Within r²SCAN, Zn₅Bi (P6/mmm, hexagonal) is found to have a CIE 1976 lightness of 93, a CIELAB a* of -2, a CIELAB b* (+ yellow, − blue) of 0.00 and a chroma (C*ab) of 2. LaMg₂In₂ (P4/nmm, tetragonal) was studied in r²SCAN, where its CIE 1976 lightness equals 80, its CIELAB a* equals -1, its CIELAB b* (+ yellow, − blue) equals 1 and its chroma (C*ab) equals 1. Within r²SCAN, Sr₂Pd₃CuSi₂ (P3m1, trigonal) is found to have a CIE 1976 lightness of 78, a CIELAB a* of 11, a CIELAB b* (+ yellow, − blue) of 12 and a chroma (C*ab) of 17. Within r²SCAN, Mg₅Sn₂ (Cmcm, orthorhombic) is found to have a CIE 1976 lightness of 85, a CIELAB a* of 0.00, a CIELAB b* (+ yellow, − blue) of -3 and a chroma (C*ab) of 3. KPd₂Bi₂ (C2/m, monoclinic) was studied in r2SCAN+rVV10, where its CIE 1976 lightness equals 75, its CIELAB a* equals -3, its CIELAB b* (+ yellow, − blue) equals 5 and its chroma (C*ab) equals 6. Sr₃Mg₇Au₄ (C2/m, monoclinic) was studied in r²SCAN, where its CIE 1976 lightness equals 89, its CIELAB a* equals -1, its CIELAB b* (+ yellow, − blue) equals 4 and its chroma (C*ab) equals 4. Within r²SCAN, Ca₃Pd₃Cu (Cmcm, orthorhombic) is found to have a CIE 1976 lightness of 77, a CIELAB a* of 0.00, a CIELAB b* (+ yellow, − blue) of 9 and a chroma (C*ab) of 9. Cs₄NaAu₃ (Pmm2, orthorhombic) was studied in r²SCAN, where its CIE 1976 lightness equals 57, its CIELAB a* equals -1, its CIELAB b* (+ yellow, − blue) equals 6 and its chroma (C*ab) equals 6. Ti₂Ru₃Sn (P4/mmm, tetragonal) was studied in r²SCAN, where its CIE 1976 lightness equals 79, its CIELAB a* equals 2, its CIELAB b* (+ yellow, − blue) equals -4 and its chroma (C*ab) equals 4. Pt₆AgSb (Fm-3m, cubic) was studied in r²SCAN, where its CIE 1976 lightness equals 82, its CIELAB a* equals -4, its CIELAB b* (+ yellow, − blue) equals 2 and its chroma (C*ab) equals 4. Within r²SCAN, MgZr₂C (P6₃/mmc, hexagonal) is found to have a CIE 1976 lightness of 68, a CIELAB a* of 10, a CIELAB b* (+ yellow, − blue) of -1 and a chroma (C*ab) of 10. La₂Ni₃AuGa₄ (P-4m2, tetragonal) was studied in r²SCAN, where its CIE 1976 lightness equals 79, its CIELAB a* equals 3, its CIELAB b* (+ yellow, − blue) equals 7 and its chroma (C*ab) equals 8. Zr₂O (P4₂/mnm, tetragonal) was studied in r²SCAN, where its CIE 1976 lightness equals 74, its CIELAB a* equals 1, its CIELAB b* (+ yellow, − blue) equals -1 and its chroma (C*ab) equals 1. YMgCuGa (F-43m, cubic) was studied in r²SCAN, where its CIE 1976 lightness equals 74, its CIELAB a* equals 3, its CIELAB b* (+ yellow, − blue) equals -7 and its chroma (C*ab) equals 8. NdAg2Ge2 (I4/mmm) was studied in r²SCAN, where its CIE 1976 lightness equals 74, its CIELAB a* equals -1, its CIELAB b* (+ yellow, − blue) equals 0.00 and its chroma (C*ab) equals 1. Ba₂Pt₅Si (I4mm, tetragonal) was studied in r²SCAN, where its CIE 1976 lightness equals 76, its CIELAB a* equals -1, its CIELAB b* (+ yellow, − blue) equals 3 and its chroma (C*ab) equals 3.